{"formula": "monoclinic MgMn₄O₈", "sg": "C2/m", "xc": "r²SCAN+U", "Mn 3d PDOS per atom integrated over occupied states": 4.8, "barycentre of the filled part of the Mn 3d band referenced to the valence band edge E_v [eV]": -3.69, "O 2p PDOS per atom integrated over occupied states": 5.1, "barycentre of the filled part of the O 2p band referenced to the valence band edge E_v [eV]": -3.11}
{"formula": "tetragonal Mg₂Rh₄GaSi", "sg": "P4/mmm", "xc": "r²SCAN", "Rh 4d PDOS per atom integrated over occupied states": 8.6, "occupied Rh 4d band centre relative to E_F [eV]": -2.77, "Ga 4s PDOS per atom integrated over occupied states": 1.2, "occupied Ga 4s band centre relative to E_F [eV]": -7.53, "Ga 4p PDOS per atom integrated over occupied states": 2.4, "occupied Ga 4p band centre relative to E_F [eV]": -3.86}